Formula  Case  Theory  Remark  Result
reaction Ti(cyclo[CCHCHCHCH])(N(CH3)2)3* → Ti(N(CH3)2)3* + cyclo[CCHCHCHCH]* on Si-terminated C54-TiSi2(111)  -  harmonic transition-state theory on r2SCAN+rVV10//rev-vdW-DF2  the same calculation in rev-vdW-DF2 missed its lab check on barriers; the surface itself rearranges; DFT didn't follow the whole path  log10(k_f/s⁻¹) at 200 °C 3.5; log10(k_f/s⁻¹) at 300 °C 5.0; log10(k_f/s⁻¹) at 400 °C 6.1; log10 of the reverse reaction rate per site in s⁻¹ at unit coverages and 300 °C 4.2
the reaction cyclo[C(CHCH)CHCHCHCH]* → cyclo[C(CHC)CHCHCHCH]* + H* on Ir(111)  -  harmonic transition-state theory on r2SCAN+rVV10//rev-vdW-DF2  the same calculation in rev-vdW-DF2 missed its lab check on barriers  log10(k_f/s⁻¹) at 200 °C 8.9; log10(k_f/s⁻¹) at 300 °C 9.7; log10(k_f/s⁻¹) at 400 °C 10.3; log10 of the reverse reaction rate per site in s⁻¹ at unit coverages and 300 °C 8.8
SiI2OC(CH3)(CHC(CH3)(O))* → SiIOC(CH3)(CHC(CH3)(O))* + I* on the Ru/Si-terminated (110) surface of CsCl-type RuSi  -  harmonic transition-state theory on r2SCAN+rVV10//rev-vdW-DF2  the same calculation in rev-vdW-DF2 missed its lab check on barriers  log10(k_f/s⁻¹) at 200 °C 8.2; log10(k_f/s⁻¹) at 300 °C 8.8; log10(k_f/s⁻¹) at 400 °C 9.2; log10 of the reverse reaction rate per site in s⁻¹ at unit coverages and 300 °C 6.7
elementary step NH2* + O* → NH* + OH* on Ni(111)  -  harmonic transition-state theory on rev-vdW-DF2  this method missed its lab check on barriers  log10 of the forward rate constant in s⁻¹ at 200 °C, per site at unit coverages 4.0; log10 of the forward rate constant in s⁻¹ at 300 °C, per site at unit coverages 5.6; log10 of the forward rate constant in s⁻¹ at 400 °C, per site at unit coverages 6.7; log10 of the reverse reaction rate per site in s⁻¹ at unit coverages and 300 °C 3.9
reaction IrF6* + Si* → IrF5* + SiF* on Si-terminated IrSi(011) (axes b < a < c)  -  harmonic transition-state theory on RPBE//rev-vdW-DF2  the path may rise further; only an estimate, as no saddle converged; further bonds break past the saddle  log10 of the forward rate constant in s⁻¹ at 200 °C, per site at unit coverages 9.1; log10 of the forward rate constant in s⁻¹ at 300 °C, per site at unit coverages 9.7; log10 of the forward rate constant in s⁻¹ at 400 °C, per site at unit coverages 10.2; log10 of the reverse reaction rate per site in s⁻¹ at unit coverages and 300 °C -8.7
Al(C2H5)I(ads) → Al(C2H5)(ads) + I(ads) on Al3Sc(111) with mixed Al/Sc termination  -  harmonic transition-state theory on optB88-vdW//rev-vdW-DF2  the same calculation in rev-vdW-DF2 missed its lab check on barriers  log10(k_f/s⁻¹) at 200 °C 12.1; log10(k_f/s⁻¹) at 300 °C 12.2; log10(k_f/s⁻¹) at 400 °C 12.2; log10 of the reverse reaction rate per site in s⁻¹ at unit coverages and 300 °C 11.2
the reaction SiH2F* → SiHF* + H* on Si-terminated MnP-type RhSi(011) (axes b < a < c)  -  harmonic transition-state theory on optB88-vdW//rev-vdW-DF2  the same calculation in rev-vdW-DF2 missed its lab check on barriers; the saddle is mainly another motion than the bond's breaking  log10(k_f/s⁻¹) at 200 °C 11.3; log10(k_f/s⁻¹) at 300 °C 11.6; log10(k_f/s⁻¹) at 400 °C 11.8; log10 of the reverse reaction rate per site in s⁻¹ at unit coverages and 300 °C 9.5
elementary step HCOOH* + * → HCO* + OH* on W(110)  -  harmonic transition-state theory on rev-vdW-DF2  this method missed its lab check on barriers  log10(k_f/s⁻¹) at 200 °C 11.1; log10(k_f/s⁻¹) at 300 °C 11.5; log10(k_f/s⁻¹) at 400 °C 11.8; log10 of the reverse reaction rate per site in s⁻¹ at unit coverages and 300 °C -2.4; log10 of the reactive sticking probability at 300 °C 0.0
reaction Al(iPr-amd)(CH3)* → Al(iPr-amd)* + CH3* on Al-terminated θ-CuAl2(001)  iPr-amd: N,N'-diisopropylacetamidinate  harmonic transition-state theory on r2SCAN+rVV10//rev-vdW-DF2  the same calculation in rev-vdW-DF2 missed its lab check on barriers  log10(k_f/s⁻¹) at 200 °C 5.0; log10(k_f/s⁻¹) at 300 °C 6.7; log10(k_f/s⁻¹) at 400 °C 7.8; log10 of the reverse reaction rate per site in s⁻¹ at unit coverages and 300 °C 9.0
reaction Al(C2H5)* + H* → Al* + C2H6* on Al-terminated γ-TiAl(110)  -  harmonic transition-state theory on RPBE//rev-vdW-DF2  -  log10 of the forward rate constant in s⁻¹ at 200 °C, per site at unit coverages -9.1; log10 of the forward rate constant in s⁻¹ at 300 °C, per site at unit coverages -5.2; log10 of the forward rate constant in s⁻¹ at 400 °C, per site at unit coverages -2.4; log10 of the reverse reaction rate per site in s⁻¹ at unit coverages and 300 °C 0.0
Mo(CH2CHCH2)* + O* -> Mo* + CH2CH(CH2)O* on molybdenum(111)  -  harmonic transition-state theory on optB88-vdW//rev-vdW-DF2  the same calculation in rev-vdW-DF2 missed its lab check on barriers; the saddle has no imaginary mode on a rigid slab; the saddle is only one stage's, and another may be higher; DFT didn't follow the whole path  log10 of the forward rate constant in s⁻¹ at 200 °C, per site at unit coverages -9.8; log10 of the forward rate constant in s⁻¹ at 300 °C, per site at unit coverages -5.9; log10 of the forward rate constant in s⁻¹ at 400 °C, per site at unit coverages -3.2; log10 of the reverse reaction rate per site in s⁻¹ at unit coverages and 300 °C 7.3
elementary step SiH4(ad) → SiH3(ad) + H(ad) on acac-modified Rh(111) (ligand density 1.9 nm⁻²)  1.57 nm² cell, acac: acetylacetonate  harmonic transition-state theory on r2SCAN+rVV10//rev-vdW-DF2  the same calculation in rev-vdW-DF2 missed its lab check on clean surfaces' barriers; an adsorbed state may be short-lived; it may split as it lands; the saddle is mainly another motion than the bond's breaking; the slab's lower magnetic state isn't used  log10(k_f/s⁻¹) at 200 °C 12.2; log10(k_f/s⁻¹) at 300 °C 12.2; log10(k_f/s⁻¹) at 400 °C 12.2
the reaction MoCl4* + Si* → MoCl3* + SiCl* on Si-terminated tetragonal MoSi2(112)  -  harmonic transition-state theory on rev-vdW-DF2  this method missed its lab check on barriers; the surface itself rearranges  log10 of the forward rate constant in s⁻¹ at 200 °C, per site at unit coverages 4.6; log10 of the forward rate constant in s⁻¹ at 300 °C, per site at unit coverages 5.9; log10 of the forward rate constant in s⁻¹ at 400 °C, per site at unit coverages 6.8; log10 of the reverse reaction rate per site in s⁻¹ at unit coverages and 300 °C -7.2
dissociation of adsorbed SiH3OH into SiH2OH* and H* on Si-terminated Mo5Si3(110)  -  harmonic transition-state theory on r2SCAN+rVV10//rev-vdW-DF2  the same calculation in rev-vdW-DF2 missed its lab check on barriers; only an estimate, as no saddle converged  log10(k_f/s⁻¹) at 200 °C 9.3; log10(k_f/s⁻¹) at 300 °C 10.0; log10(k_f/s⁻¹) at 400 °C 10.4; log10 of the reverse reaction rate per site in s⁻¹ at unit coverages and 300 °C 4.3; log10 of the reactive sticking probability at 300 °C 0.0
dissociation of adsorbed CH3CCHCCH2 into CH2CCHCCH2* and H* on Al-terminated RuAl(100)  -  harmonic transition-state theory on r2SCAN+rVV10//rev-vdW-DF2  the same calculation in rev-vdW-DF2 missed its lab check on barriers  log10(k_f/s⁻¹) at 200 °C -2.8; log10(k_f/s⁻¹) at 300 °C -0.3; log10(k_f/s⁻¹) at 400 °C 1.6; log10 of the reverse reaction rate per site in s⁻¹ at unit coverages and 300 °C 6.4
*H2O2 → *OOH + *H over Cu(111)  -  harmonic transition-state theory on optB88-vdW//rev-vdW-DF2  the same calculation in rev-vdW-DF2 missed its lab check on barriers; a lower path, on which other bonds change too, may exist  log10(k_f/s⁻¹) at 200 °C 4.2; log10(k_f/s⁻¹) at 300 °C 5.5; log10(k_f/s⁻¹) at 400 °C 6.4; log10 of the reverse reaction rate per site in s⁻¹ at unit coverages and 300 °C 5.3; log10 of the reactive sticking probability at 300 °C -6.2
the reaction CCCC* → 2 C2* on Al/Ir-terminated IrAl(110)  -  harmonic transition-state theory on rev-vdW-DF2  this method missed its lab check on barriers  log10(k_f/s⁻¹) at 200 °C -1.7; log10(k_f/s⁻¹) at 300 °C 0.9; log10(k_f/s⁻¹) at 400 °C 2.7; log10 of the reverse reaction rate per site in s⁻¹ at unit coverages and 300 °C -4.5
elementary step MoI4* + SiCl3* → MoI3* + SiCl3I* on Si-terminated Mo3Si(110)  -  harmonic transition-state theory on optB88-vdW//rev-vdW-DF2  the same calculation in rev-vdW-DF2 missed its lab check on barriers  log10 of the forward rate constant in s⁻¹ at 200 °C, per site at unit coverages 5.4; log10 of the forward rate constant in s⁻¹ at 300 °C, per site at unit coverages 6.7; log10 of the forward rate constant in s⁻¹ at 400 °C, per site at unit coverages 7.6
reaction Mo((CH3)3CN)2(N(CH3)2)2(NH2)* → Mo((CH3)3CN)2(N(CH3)2)(NH2)* + N(CH3)2* on Mo/N-terminated β-Mo2N(001)  -  harmonic transition-state theory on optB88-vdW//rev-vdW-DF2  the same calculation in rev-vdW-DF2 missed its lab check on barriers  log10(k_f/s⁻¹) at 200 °C 11.5; log10(k_f/s⁻¹) at 300 °C 11.8; log10(k_f/s⁻¹) at 400 °C 12.0; log10 of the reverse reaction rate per site in s⁻¹ at unit coverages and 300 °C -5.6
the reaction cyclo[CH(SiCl3)CHCHCHCH]* → cyclo[CH(SiCl2)CHCHCHCH]* + Cl* on Si-terminated NiSi2(111)  -  harmonic transition-state theory on rev-vdW-DF2  this method missed its lab check on barriers  log10(k_f/s⁻¹) at 200 °C -1.4; log10(k_f/s⁻¹) at 300 °C 1.0; log10(k_f/s⁻¹) at 400 °C 2.8; log10 of the reverse reaction rate per site in s⁻¹ at unit coverages and 300 °C -5.2; log10 of the reactive sticking probability at 300 °C -5.5
reaction NbH3Cp2* → NbH3(Cp)* + (Cp)* on Si-terminated NbSi2(10-12)  -  harmonic transition-state theory on rev-vdW-DF2  this method missed its lab check on barriers  log10(k_f/s⁻¹) at 200 °C 8.8; log10(k_f/s⁻¹) at 300 °C 9.3; log10(k_f/s⁻¹) at 400 °C 9.7; log10 of the reactive sticking probability at 300 °C 0.0
the reaction (CH3)2NNH2* + O* → CH3N(CH2)NH2* + OH* on Ru(0001)  -  harmonic transition-state theory on r2SCAN+rVV10//rev-vdW-DF2  the same calculation in rev-vdW-DF2 missed its lab check on barriers  log10 of the forward rate constant in s⁻¹ at 200 °C, per site at unit coverages -1.0; log10 of the forward rate constant in s⁻¹ at 300 °C, per site at unit coverages 1.3; log10 of the forward rate constant in s⁻¹ at 400 °C, per site at unit coverages 3.0; log10 of the reverse reaction rate per site in s⁻¹ at unit coverages and 300 °C 3.1
fragmentation of adsorbed Al(CH3)Cl into AlCl and CH3 adspecies on Al-terminated Al3Ti(110)  -  harmonic transition-state theory on rev-vdW-DF2  this method missed its lab check on barriers  log10(k_f/s⁻¹) at 200 °C 7.6; log10(k_f/s⁻¹) at 300 °C 8.4; log10(k_f/s⁻¹) at 400 °C 9.0; log10 of the reverse reaction rate per site in s⁻¹ at unit coverages and 300 °C 12.1
elementary step Al(CH3)2* + TaI5* → Al(CH3)2I* + TaI4* on Al-terminated Al3Ta(110)  -  harmonic transition-state theory on r2SCAN+rVV10//rev-vdW-DF2  the same calculation in rev-vdW-DF2 missed its lab check on barriers; a lower minimum lies just before the saddle; further bonds break past the saddle  log10 of the forward rate constant in s⁻¹ at 200 °C, per site at unit coverages 13.0; log10 of the forward rate constant in s⁻¹ at 300 °C, per site at unit coverages 13.1; log10 of the forward rate constant in s⁻¹ at 400 °C, per site at unit coverages 13.1
CH3OH(ads) → CH3O(ads) + H(ads) on TiN(100) with mixed N/Ti termination  -  harmonic transition-state theory on RPBE//rev-vdW-DF2  -  log10(k_f/s⁻¹) at 200 °C 9.0; log10(k_f/s⁻¹) at 300 °C 9.6; log10(k_f/s⁻¹) at 400 °C 10.0; log10 of the reverse reaction rate per site in s⁻¹ at unit coverages and 300 °C 5.4; log10 of the reactive sticking probability at 300 °C -6.0
surface reaction CH3N(CH3)CHCHN(CH3)CH3* → CH3N(CH2)CHCHN(CH3)CH3* + H* on the Ni-terminated δ-Ni2Si(100) surface (axes b < a < c)  -  harmonic transition-state theory on rev-vdW-DF2  this method missed its lab check on barriers  log10(k_f/s⁻¹) at 200 °C 7.0; log10(k_f/s⁻¹) at 300 °C 8.1; log10(k_f/s⁻¹) at 400 °C 9.0; log10 of the reverse reaction rate per site in s⁻¹ at unit coverages and 300 °C 7.6; log10 of the reactive sticking probability at 300 °C 0.0
the reaction PtF4* → PtF3* + F* on Si-terminated PtSi(011) (axes b < a < c)  -  harmonic transition-state theory on rev-vdW-DF2  this method missed its lab check on barriers; further bonds break past the saddle  log10(k_f/s⁻¹) at 200 °C 12.2; log10(k_f/s⁻¹) at 300 °C 12.3; log10(k_f/s⁻¹) at 400 °C 12.4; log10 of the reverse reaction rate per site in s⁻¹ at unit coverages and 300 °C -2.0
reaction HF* + O* → OH* + F* on Co(0001)  -  harmonic transition-state theory on rev-vdW-DF2  this method missed its lab check on barriers; a lower minimum lies just before the saddle  log10 of the forward rate constant in s⁻¹ at 200 °C, per site at unit coverages 13.0; log10 of the forward rate constant in s⁻¹ at 300 °C, per site at unit coverages 12.9; log10 of the forward rate constant in s⁻¹ at 400 °C, per site at unit coverages 12.6
the reaction Ni(acac)2* + H* → Ni(acac)* + Hacac* on Ni/Si-terminated NiSi(111) precovered with 2.6 H per nm²  1.54 nm² cell, Hacac: acetylacetone (enol), acac: acetylacetonate  harmonic transition-state theory on optB88-vdW//rev-vdW-DF2  the same calculation in rev-vdW-DF2 missed its lab check on clean surfaces' barriers; the layer rearranges into a higher form than its reference, and a lower one may exist; only an estimate, as no saddle converged; may be too fast, as any rise to the separated fragments isn't counted  log10 of the forward rate constant in s⁻¹ at 200 °C, per site at unit coverages -1.5; log10 of the forward rate constant in s⁻¹ at 300 °C, per site at unit coverages 0.8; log10 of the forward rate constant in s⁻¹ at 400 °C, per site at unit coverages 2.4
reaction W(N(CH3)2)2* + H* → W(N(CH3)2)* + HN(CH3)2* on Si-terminated tetragonal WSi2(112)  -  harmonic transition-state theory on optB88-vdW//rev-vdW-DF2  the same calculation in rev-vdW-DF2 missed its lab check on barriers; only an estimate, as no saddle converged  log10 of the forward rate constant in s⁻¹ at 200 °C, per site at unit coverages -0.5; log10 of the forward rate constant in s⁻¹ at 300 °C, per site at unit coverages 2.1; log10 of the forward rate constant in s⁻¹ at 400 °C, per site at unit coverages 4.0; log10 of the reverse reaction rate per site in s⁻¹ at unit coverages and 300 °C 5.0
reaction CHC* → C2* + H* on Si-terminated ZrSi2(021) (axes c < a < b)  -  harmonic transition-state theory on optB88-vdW//rev-vdW-DF2  the same calculation in rev-vdW-DF2 missed its lab check on barriers  log10(k_f/s⁻¹) at 200 °C 1.1; log10(k_f/s⁻¹) at 300 °C 3.2; log10(k_f/s⁻¹) at 400 °C 4.7; log10 of the reverse reaction rate per site in s⁻¹ at unit coverages and 300 °C 1.6